ωB97X-D3(BJ) run on gaseous Au(CO), name: carbonylgold finished: harmonic wavenumber (mode 1 of 3 in ascending order) = 193 cm-1, harmonic wavenumber (mode 2 of 3 in ascending order) = 306 cm-1, harmonic wavenumber (mode 3 of 3 in ascending order) = 2139 cm-1
ωB97M-V//ωB97X-D3(BJ) run on reactant complex of the gas-phase abstraction Rh(Me-amd)(CO)2 + H → Rh(CH3NC(CH2)NCH3)(CO)2 + H2, doublet; Me-amd: N,N'-dimethylacetamidinate (remark: not checked against measurements) finished: enthalpy at 298 K relative to the separated reactants = -108.2 kJ/mol